Simulation summary

Task: estimate the DD-r2SCAN result for a substitutional vanadium impurity at the Ga site in zinc-blende gallium(III) antimonide [F$\bar{4}$3m, No. 216] (most favourable atomic arrangement for each defect charge) (remark: not checked against measurements).
Answer: ΔV$_{rel}$ (q = -1, E$_{F}$ = E$_{V}$) 4.8 Å3, relaxation volume (charge state -1, electron reservoir at the CBM) -18.5 Å3, slope of defect formation energy vs. (001) biaxial tensile strain, charge state -1, Fermi level at VBM -19 meV/%, lowest slope of formation energy vs. tensile strain among defect orientations, uniaxial stress along [110], charge -1, Fermi level at the valence band maximum -23 meV/% and max ∂E$_{form}$/∂ε for [110] uniaxial stress, tension positive, maximum taken over orientations, charge state q = -1, ε$_{F}$ = VBM 5 meV/%

Task: estimate the r2SCAN ΔSCF on r2SCAN+rVV10 geometries result for a Si atom (in SiH3; bonded to 3 H, and to O of the surface) of the adsorbed product of the step O-H* + SiH3(NiPr2) → O-SiH3* + HNiPr2 on dimerized (100) face of Si$_{0.5}$Ge$_{0.5}$, each dimer carrying OH on its silicon atom and H on its germanium atom, with the OH groups zigzagging from side to side along the row (coverage 0.82 × 10¹⁴ cm⁻²) (remark: not checked against measurements; one random arrangement of the alloy; the product may have lower forms).
Answer: ΔBE(Si 2p3/2) vs. Si bonded to 3 H and N in SiH$_{3}$(NiPr$_{2}$)(g) -0.45 eV, ΔE$_{IS}$(Si 2p3/2) vs. Si bonded to 3 H and N in gaseous SiH$_{3}$(NiPr$_{2}$) 0.77 eV and screening contribution to the Si 2p3/2 CLS relative to gas-phase SiH$_{3}$(NiPr$_{2}$) (Si bonded to 3 H and N) -1.22 eV

Q: What does r2SCAN on HSE06 geometries give for a Sr$_\text{Hf}$-N$_\text{O}$ pair in monoclinic hafnium(IV) oxide [P2$_{1}$/c, No. 14] (charge +2, spin 1/2, on the O site with 3 Hf at a mean 2.08 Å, about C1 symmetry, nucleus: N with 2 O at 1.34 to 1.38 Å, 3 Hf at 2.44 to 2.91 Å and 1 Sr at 2.99 Å, part of the defect and with the most spin) (remark: in a test radical the isotropic part was over 25% off the all-electron value)?
A: The isotropic ¹⁴N hfcc is 62.6 MHz and the ¹⁴N anisotropic hyperfine constant b (A∥ = a + 2b) is 43.2 MHz.

Q: What does rev-vdW-DF2 give for the band of the Si-H stretch of SiH bonded to three Si (one mode per cell) beside the reacting site before the step SiH2Cl2(g) → SiHCl2* + H* (at two bonded surface atoms (bare Ge and bare Ge)) on otherwise H-passivated (110) surface of Si (cell covering 1.3 square nanometres)?
A: The ω$_{harm}$ is 2065 cm^-1.

Task: estimate the HISS result for the Re$_\text{Zn}$ defect in zincite (zinc monoxide) (spin state with total moment 1 μB for defect charge +4 and 2 μB for defect charge +3) (remark: an unsure charge correction; such values missed their lab check).
Answer: reorganisation energy λ for q = +4, starting at the q = +3 equilibrium geometry 1.07 eV, S$_{HR}$ in charge state +4, from the geometry of charge state +3 34, effective harmonic phonon energy of the q = +4 potential energy curve in the +4/+3 configuration coordinate diagram 28 meV, reorganisation energy λ for q = +3, starting at the q = +4 equilibrium geometry 1.16 eV, S$_{HR}$ in charge state +3, from the geometry of charge state +4 35 and effective harmonic phonon energy of the q = +3 potential energy curve in the +4/+3 configuration coordinate diagram 29 meV

Q: What does r2SCAN meta-GGA give for S hopping between interstitial positions in elemental tantalum (Ta) [Im$\bar{3}$m, No. 229] (at the highest-energy saddle point for 3D diffusion, S coordinated by 8 Ta)?
A: The ħω of S (softer of two modes perpendicular to the path, fixed host) is 57 meV and the higher S vibrational frequency ħω normal to the jump path in a rigid host lattice is 57 meV.

Task: estimate the rev-vdW-DF2 result for the band of the Hf-O stretch of OH bonded to Hf (mixed with the bend of OH bonded to Hf; the 3rd highest in wavenumber of 3 such; 2 modes per cell) at the reacting site before the step Hf-O-H* + TiCl4 → Hf-O-TiCl3* + HCl (earlier: HfCl4 binds at O-H and loses Cl as HCl, then H2O replaces the grafted group's Cl with OH, releasing HCl (three times)) on alpha-cristobalite SiO$_{2}$ (101) surface carrying 4.9 × 10¹⁴ single silanols/cm² (cell covering 1.6 square nanometres) (remark: such values missed their lab check in r2SCAN+rVV10).
Answer: intensity-weighted mean harmonic frequency 531 cm^-1

Task: estimate the r2SCAN meta-GGA result for an O atom (bonded to 1 In, 1 Ga and 1 Zn at 1.88 to 2.08 Å) in amorphous oxide with a metal composition of In:Ga:Zn = 1:3:2 (quenched sample no. 8, free of defects) (remark: such values missed their lab check; a learned potential made the glass).
Answer: ¹⁷O quadrupolar coupling constant C_Q 2.90 MHz and quadrupole asymmetry parameter η 0.42

Task: estimate the HSE06 hybrid DFT result for interstitial O near the interface of SiO2 on the polar faces of GaN (0.2 Å into the GaN from interface 1, the Ga face, (0001), of GaN against SiO2, bonded to 4 Ga at charge +2, bonded to 3 Ga at charge -2, Fermi level at the VBM of GaN, against O2 molecules) (remark: one site in one model; not converged with the cell's size; its depth differs with its charge; not checked against measurements).
Answer: defect formation energy E$_{f}$ for q = -1 2.43 eV and defect formation energy E$_{f}$ for q = -2 5.09 eV

Q: What does r2SCAN-D4/SMD//B3LYP-D4 give for Si-Ge bond oxidation in an aqueous medium with Cl$_{2}$ as the oxidizing agent (SiGe represented by a SiH$_{2}$(GeH$_{3}$)-GeH$_{3}$ cluster) (+3 explicit H2O, 1 M etchant, 1-step oxidation) (remark: this method missed its lab check)?
A: The Gibbs free energy of the reactant complex relative to the separated reactants at 25 °C is 29.4 kJ mol⁻¹, the Gibbs free energy of the transition state (Si–Cl and Ge–Cl formation, Si–Ge and Cl–Cl cleavage) relative to the separated reactants at 25 °C is 68.4 kJ mol⁻¹ and the free energy of the product complex with respect to the isolated reactants at 25 °C is -306.8 kJ mol⁻¹.

Q: What does DD-PBE0 on HSE06 geometries give for a N$_\text{O}$-Al$_\text{Si}$ pair in sinoite (disilicon dinitride oxide) (charge 0, spin 1, about C1 symmetry, nucleus: N with 2 Si at 1.69 Å and 1 Al at 1.79 Å, 2.89 Å from the atom with the most spin, mean of 2 alike)?
A: The isotropic ¹⁴N hfcc is 3.33 MHz, the ¹⁴N anisotropic hyperfine constant b (A∥ = a + 2b) is 1.34 MHz and the ∫(ρ↑ − ρ↓) dV over the atom's Voronoi cell is 0.044 electrons.

Q: What does GGA-PBEsol give for polar orthorhombic ZrO$_{2}$ (space group Pca2_1) with 6.25% of the cations replaced by V and 3.12% of the anions replaced by N (no applied stress, random alloy modelled by one Zr$_{30}$V$_{2}$O$_{62}$N$_{2}$ SQS, single-domain, axis convention: 1 the longest axis, 3 parallel to P on the fluorite-referenced branch) (remark: not checked against measurements)?
A: The stiffness coefficient C11 is 306 GPa, the stiffness coefficient C22 is 353 GPa, the stiffness coefficient C33 is 352 GPa, the stiffness coefficient C23 is 119 GPa, the stiffness coefficient C13 is 94 GPa and the stiffness coefficient C12 is 118 GPa.

Task: estimate the harmonic transition-state theory on optB88-vdW//rev-vdW-DF2 result for Rh(CH$_{2}$CHCH$_{2}$)(CO)$_{2}$* + H* → Rh(CO)$_{2}$* + CH$_{3}$CHCH$_{2}$* over Rh(111) at an H precoverage of 9.9 per nm² (1.01 nm² of surface per periodic cell) (remark: the same calculation in rev-vdW-DF2 missed its lab check on clean surfaces' barriers; the saddle has no imaginary mode on a rigid slab; the barrier may be too low, as DFT didn't follow the whole path; DFT didn't follow the whole path; the saddle is mainly another motion than the bond's breaking; may be too fast, as any rise to the separated fragments isn't counted).
Answer: log10 of the site-normalized forward rate constant in s⁻¹ at unit coverages, 200 °C -2.3, log10 of the site-normalized forward rate constant in s⁻¹ at unit coverages, 300 °C 0.5 and log10 of the site-normalized forward rate constant in s⁻¹ at unit coverages, 400 °C 2.5

Q: What does HSE06-D3(BJ)//r2SCAN+rVV10 give for the reaction MoO2Cl2 → MoO2Cl* + Cl* (dissociative adsorption) on bare (101) face of anatase-phase TiO$_{2}$ (cell cross-section 1.16 nm² parallel to the surface) (remark: r2SCAN+rVV10 missed its lab check on barriers; a lower path may exist)?
A: The activation barrier relative to the adsorbed state is 0.24 eV and the overall energy barrier (largest rise from any state to a later one) is 0.24 eV.

Task: estimate the rev-vdW-DF2 result for the band of the symmetric Ru-C stretch of CH3 bonded to three Ru (one mode per cell) at the reacting site after the step OMe* → O* + CH3* (earlier: OMe is adsorbed alone) on Ru(0001) (clean) (cell covering 1.0 square nanometres) (remark: not checked against measurements; the product may have lower forms).
Answer: IR intensity per cell with the field normal to the surface 0.3 km/mol

Task: estimate the RPBE//rev-vdW-DF2 result for the reaction Cu(iPr-amd)* + H* → Cu* + HiPr-amd* on Al/Cu-terminated θ-CuAl2(101) (HiPr-amd: N,N'-diisopropylacetamidine, iPr-amd: N,N'-diisopropylacetamidinate).
Answer: ΔE‡ from the separately adsorbed reactants 1.25 eV

Task: estimate the HSE06-D3(BJ)//r2SCAN+rVV10 result for a neutral In atom on Si's site in clean Si(001)-(2×1) terminated by a layer of P (calculated in a cell of 2.36 square nanometers) (remark: includes a rearrangement of the surface; its k-points omit Γ, so the gap may be too wide).
Answer: calculated gap of the thin slab with its surface states (with In in the third atomic layer (under a dimer row)) 0.60 eV, highest occupied level of the slab (with In in the third atomic layer (under a dimer row), relative to vacuum) -5.90 eV and lowest unoccupied level of the slab (with In in the third atomic layer (under a dimer row), relative to vacuum) -5.29 eV

Task: estimate the DD-RSH-CAM result for the Ti$_\text{Mg}$ defect in ordered Mg$_{0.75}$Cd$_{0.25}$Te [P$\bar{4}$3m, No. 215] (atomically ordered alloy).
Answer: nearest-neighbor Ti-Te distance (charge state +1) 2.73 Å, Δr(Ti) from the lattice site, q = +1 0.00 Å, nearest-neighbor Ti-Te distance (charge state 0) 2.85 Å and Δr(Ti) from the lattice site, q = 0 0.00 Å

Q: What does LAK on r2SCAN geometries give for a Ga atom (bonded to 5 O; 3.58 Å from the defect) at interstitial H (charge -1; as H on metal; nearest metals Ga at 1.5 Å, Ga at 3.3 Å, Zn at 3.3 Å, Ga at 3.3 Å and Ga at 3.4 Å) in amorphous Ga-Zn oxide (Ga:Zn = 2:1) (remark: such values missed their lab check; a learned potential made the glass; usually not the lowest form at this charge; includes a lasting rearrangement of the glass)?
A: The C_Q(⁷¹Ga) is 14.1 MHz.

Task: estimate the LDA on r2SCAN+rVV10 geometries result for a shorted capacitor of polar (Pca21) Hf0.5Zr0.5O2 (001) on Ti-ended TiN(111) and under Ta-ended TaN(111) (8 cation planes thick, ordered alloy, rock-salt TiN and rock-salt TaN strained to fit the film, abrupt single-domain model, polarization counted from cubic fluorite, at the bottom electrode) (remark: the same calculation in r2SCAN+rVV10 missed its lab check; an electrode reconstructed; includes any change in the interface's bonding).
Answer: Δφ$_{Bn}$ on switching P from pointing toward the electrode to pointing away from it 0.53 eV

Task: estimate the RPBE on r2SCAN geometries result for the Nb$_\text{Sc}$ defect in AlSc [Pm$\bar{3}$m, No. 221] (remark: not checked against measurements).
Answer: solution energy of Nb relative to bulk Nb and bulk Sc 1.03 eV

Q: What does r2SCAN meta-GGA give for an O atom (bonded to 2 In and 2 Zn; to 1 In and 2 Zn without the defect; 3.47 Å from the defect) at an O vacancy (charge +2; the missing O was bonded to 2 In and 2 Zn; nearest metals In at 2.2 Å, Zn at 2.3 Å, Zn at 2.5 Å, In at 2.7 Å and Zn at 2.9 Å) in In-Zn-O in the amorphous phase (In:Zn at. ratio 1:1) (remark: such values missed their lab check; a learned potential made the glass; includes a lasting rearrangement of the glass)?
A: The ¹⁷O quadrupolar coupling constant C_Q is -0.98 MHz and the quadrupole asymmetry parameter η is 0.32.

Q: What does G0W0 from r2SCAN + r2SCAN relaxation energies give for Au on Nb's site in B-Nb2O5 [C2/c] (remark: spin-orbit coupling matters here, and is left out; less sure for a partly filled d or f shell; a charge may not be stable; the host's gap is unsure; not converged with the cell's size; not checked against measurements)?
A: The triple acceptor level (2-/3-) above E$_{v}$ is 3.03 eV and the transition level (3-/4-) above E$_{v}$ is 3.03 eV.

Task: estimate the PBEsol on rescaled r2SCAN geometries result for a free-standing 1.28 nm thick (100) film of NiSi [Pnma] (20 atomic layers, both faces Si-terminated and cut 0.87 Å above the next Ni layer, with 5.4 Cl atoms/nm² adsorbed in an ordered layer on the top face, 300 K, current along [001]) (remark: not checked against measurements).
Answer: ballistic-limit G/W 4.60 G₀/nm, area-normalized ballistic conductance 0.279 ×10¹⁵ S/m², ballistic conductance per unit area normalised by its bulk value 0.546, relative conductivity σ/σ$_{bulk}$ (constant-τ approximation, same τ for both) 0.279 and ballistic conductance normalised by that of the bare film for the same transport direction 0.723

Q: What does r2SCAN ΔSCF on r2SCAN+rVV10 geometries give for a surface In atom (bonded to 3 P, and to Cl of the adsorbate; 0.2 Å below the adsorbate-free surface's top heavy atom) beside reacted SiH2Cl2 (split into ClH2Si (on P) and Cl (on In)) on clean InP(110) surface (coverage 0.68 × 10¹⁴ cm⁻²) (remark: its lab check passed, but had no case like this; other products may be lower)?
A: The In 3d5/2 core-level shift with respect to the substrate line is 0.08 eV, the initial-state In 3d5/2 chemical shift referenced to the substrate signal is -0.23 eV and the core-hole screening contribution to the In 3d5/2 BE shift relative to the substrate signal is 0.31 eV.

Q: What does DFT-LDA give for Hf$_{0.5}$Zr$_{0.5}$O$_{2}$ in the monoclinic P21/c phase, Al substituting on 6.25% of cation sites and F on 3.12% of anion sites (no applied stress, one SQS realization with cell contents Hf$_{15}$Zr$_{15}$Al$_{2}$O$_{62}$F$_{2}$) (remark: not checked against measurements)?
A: The shortest axis of the pseudocubic unit cell is 5.059 Å, the second-longest pseudocubic lattice parameter is 5.117 Å and the longest pseudocubic lattice parameter is 5.248 Å.

Q: What does PBE0-D3(BJ) on r2SCAN+rVV10 geometries give for the reaction Si-O + HF → Si-F + H-O of one molecule with one Si-O bond in Na$_{2}$Si$_{2}$O$_{5}$ (amorphous) (site selected as typical, Si–O distance 1.64 Å, first shell of 4 O for the attacked Si and 2 Si for the leaving O, Si–O–Si = 130°) (remark: barely checked against measurements; a learned potential made the glass; other bonds change too; probably about 0.2 eV too low, to judge by coupled cluster on molecules; the search is unsure in glasses with a metal; the highest of 2 saddles)?
A: The TS energy (relative to the isolated molecule and bare glass) is 0.89 eV.

Task: estimate the r2SCAN+rVV10 result for a single Sb adatom at an A step (with a square microfacet) of Ag(111).
Answer: step attachment energy at the ascending step edge, relative to the terrace (negative if bound to the step) -0.874 eV

Q: What does HISS + transition-state theory with a kT/h prefactor give for a Si dangling bond (backed by three Si, a centre of the Pb family) near the interface of model 2 of the SiO$_{2}$/Si(001) interface (1.2 Å into the Si from interface 2, total charge 0, reaction: Si-H + NH3 → Si-NH2 + H2) (remark: one path at one site in one model; the bonds that change differ from those named; not checked against measurements)?
A: The log10 of the forward rate constant (s⁻¹) from the ZPE-corrected barrier at 125 °C is -12.5 and the log10 of the forward rate constant (s⁻¹) from the ZPE-corrected barrier at 400 °C is -1.9.

Q: What does ωB97X-D3(BJ) give for the transition state of the gas-phase ligand exchange SnCl2 + Si(CH3)3(N(CH3)2) → Sn(N(CH3)2)Cl + SiCl(CH3)3 (reaction path with spin multiplicity 1)?
A: The magnitude of the imaginary vibrational frequency is 138 cm^-1 and the Hirshfeld fragment charge (first reactant) is 0.01 e.

Task: estimate the binary-encounter-Bethe (BEB) theory on G0W0 levels//ωB97X-D3(BJ) result for gaseous Ru(CO)3(tBu-dad) (name: tricarbonyl(1,4-di-tert-butyl-1,4-diazabutadiene)ruthenium) (remark: not checked against measurements).
Answer: Maxwellian electron-impact ionization rate coefficient at T$_{e}$ = 2 eV 2.3e-15 m³/s, Maxwellian electron-impact ionization rate coefficient at T$_{e}$ = 3 eV 1.3e-14 m³/s, Maxwellian electron-impact ionization rate coefficient at T$_{e}$ = 5 eV 6.9e-14 m³/s and Maxwellian electron-impact ionization rate coefficient at T$_{e}$ = 10 eV 3.4e-13 m³/s

Q: What does harmonic transition-state theory on RPBE//rev-vdW-DF2 give for the elementary step cyclo[C(CH$_{3}$)CH(SiI$_{2}$)CHCHCH]* → cyclo[C(CH$_{3}$)CH(SiI)CHCHCH]* + I* on ScSi(010) (Sc/Si termination, lattice parameters c < a < b) (remark: an adsorbate has partly split)?
A: The log10 of the backward rate constant in site⁻¹ s⁻¹ at 300 °C and unit coverages is 6.4.